Calculated properties

Calculations on the reaction O-H* + O-Hf(OH)3* → (O)2Hf(OH)2* + H2O (condensation; following O-H* + HfCl4 → O-HfCl3* + HCl and then O-HfCl3* + H2O → O-HfCl2(OH)* + HCl and then O-HfCl2(OH)* + H2O → O-HfCl(OH)2* + HCl and then O-HfCl(OH)2* + H2O → O-Hf(OH)3* + HCl; the grafted Hf is bonded to one O and two OH of the surface) on OH-terminated α-Al<sub>2</sub>O<sub>3</sub>(0001) with a bridging-OH coverage of 15.3 per nm² (cell cross-section 1.37 nm² parallel to the surface) with transition-state theory on HSE06-D3(BJ)//r²SCAN+rVV10 (remark: not checked against measurements; the products lie above the transition state) yield a decadic logarithm of the kinetic constant for passing over the barrier, k in s⁻¹, at 100 °C of 5.4, a decadic logarithm of the kinetic constant for passing over the barrier, k in s⁻¹, at 200 °C of 7.0, a decadic logarithm of the kinetic constant for passing over the barrier, k in s⁻¹, at 300 °C of 8.1 and a decadic logarithm of the kinetic constant for passing over the barrier, k in s⁻¹, at 400 °C of 8.8. With transition-state theory on r²SCAN+rVV10, we obtain for (dimethylamino)trimethylsilane adsorbed on hydroxylated wurtzite ZnO(0001), with 5.6 bridging OH per nm² (1.08 nm² cell, gas at 10 Pa) (remark: not checked against measurements; includes a rearrangement of the surface; the polar slab has an unscreened field) a log₁₀ of the equilibrium fractional surface coverage of the undissociated molecule at 250 °C, reactions excluded of -6.1. Calculations on structurally amorphous V<sub>3</sub>Si (melt-and-quench method) with LDA on PBEsol geometries (remark: a learned potential made the glass) yield a total DOS per atom at the Fermi energy of 0.91 states/(eV atom) and an energy above the Pm-3n crystal of 0.267 eV/atom. With r²SCAN+rVV10//rev-vdW-DF2, we obtain for the reaction CHOH* → HCO* + H* on Co/Si-terminated CoSi(100) (remark: not checked against measurements; the slab's lower magnetic state isn't used) a ΔE of reaction with adsorbates at infinite separation of -0.39 eV. With r²SCAN, we obtain for an O atom (bonded to 2 In and 2 Zn; 2.76 Å from the defect) at an O vacancy holding one H (charge +1; as H on metal; the missing O was bonded to 2 In, 1 Ga and 1 Zn; nearest metals In at 2.1 Å, Zn at 2.2 Å, Ga at 2.2 Å, In at 2.8 Å and Ga at 3.3 Å) in a-InGaZnO<sub>4</sub> obtained at a quenching rate of 3 K ps⁻¹ (remark: such values missed their lab check; a learned potential made the glass; includes a lasting rearrangement of the glass) a C_Q (e²qQ/h) of ¹⁷O of 3.74 MHz and an electric field gradient asymmetry parameter of 0.14. Calculations on the Sn–vacancy pair in diamond cubic Si (Fd-3m, #227) (lowest-energy structure taken separately for each charge) with DD-r²SCAN yield an algebraically smallest eigenvalue of P<sub>ij</sub>, the elastic dipole tensor, in the +1 charge state with E<sub>F</sub> at the valence-band edge (positive if the crystal expands) of -15.9 eV, a middle principal elastic dipole moment at charge +1, Fermi level at VBM (sign convention: positive expands the crystal) of -3.6 eV and a largest principal elastic dipole component, q = +1, Fermi level referenced to and set at the VBM (positive sign for lattice dilation) of 1.6 eV. With HSE06, we obtain for a N dopant on an O site paired with a Ge dopant on a Si site in alpha-quartz SiO<sub>2</sub> (charge +1, spin 1, about C1 symmetry, nucleus: N with 1 Si at 1.81 Å and 1 Ge at 1.90 Å, part of the defect and with the most spin) a PAW-sphere p spin population of the atom of 1.175 electrons. With HSE06 (partly with r²SCAN force constants) + T-matrix and Boltzmann transport, we obtain for a Ru dopant on a Ga site in wurtzite GaN (defects of charge +1, no scattering by free electrons or holes, mean over crystal directions) (remark: the same calculation in r2SCAN missed its lab check on dopants that give free carriers; the defect's scattering is probably a little low; from a small supercell, whose images affect the defect strongly) a defect concentration giving Δκ<sub>L</sub>/κ<sub>L</sub>,0 = −10% at 300 K of 1.3e+19 per cm³ and a defect concentration giving Δκ<sub>L</sub>/κ<sub>L</sub>,0 = −50% at 300 K of 2.1e+20 per cm³. With PBEsol (partly with r²SCAN force constants) + T-matrix and Boltzmann transport, we obtain for a Sn dopant on a Hf site in monoclinic HfO<sub>2</sub> (neutral defects, 1 × 10²⁰ cm⁻³, 300 K, RTA) (remark: the same calculation in r2SCAN missed its lab check; the host's anharmonic force constants fit less well than usual) a 50% accumulation frequency of the lattice thermal conductivity of 2.3 THz and a phonon MFP Λ at κ<sub>cum</sub>/κ<sub>L</sub> = 50% of 41 nm. With HSE06 on r²SCAN+rVV10 geometries, we obtain for an unsupported (110) nanosheet comprising 8 cationic layers of m-ZrO<sub>2</sub> (P21/c) (1 O adsorbed as peroxide per 39 Å² cell on each surface) (remark: not checked against measurements) a surface energy σ (mean of both faces, relative to the crystal and free O2 at 0 K) of 1.53 J/m2, a relative energy ΔE taking the bulk m-phase (P21/c) and isolated O<sub>2</sub> at 0 K as zero of 459.9 meV per cation, an energy change on O<sub>2</sub> uptake by the bare film to form peroxide, per oxygen atom added (negative if favored) of 0.382 eV, a magnitude of the vacuum-level offset between the two faces of 0.00 eV and an ionisation energy minus that of the adsorbate-free film (taken from the bulk valence band edge, mean of both sides) of 0.51 eV. With r²SCAN + Landauer transport, we obtain for Ag guest atoms at the symmetric (10-12)[1-210] tilt boundary of hcp Ru (substitutional at Ru site, 1.46 solute atoms/nm²) (remark: this method missed its lab check on pure metals' clean boundaries; may not be converged) a solute-induced increase in specific grain boundary resistance of 0.006 fΩ m², a RA of 0.551 fΩ m², an electron reflection coefficient R (mean) of 49.0 % and a specific Landauer conductance (per unit area) of 0.8895 ×10¹⁵ S/m². Calculations on a CNH<sub>2</sub> surface species on ScSi(010) with Sc and Si in the topmost layer (axis lengths c < a < b) with rev-vdW-DF2 (remark: the program warned about an electronic state) yield a minimum adsorbate–surface C–Si distance of 2.02 angstrom, a minimum adsorbate–surface C–Sc distance of 2.20 angstrom, a minimum adsorbate–surface N–Sc distance of 2.25 angstrom, an adsorbate C–N bond length of 1.48 angstrom and an adsorbate N–H bond length of 1.03 angstrom.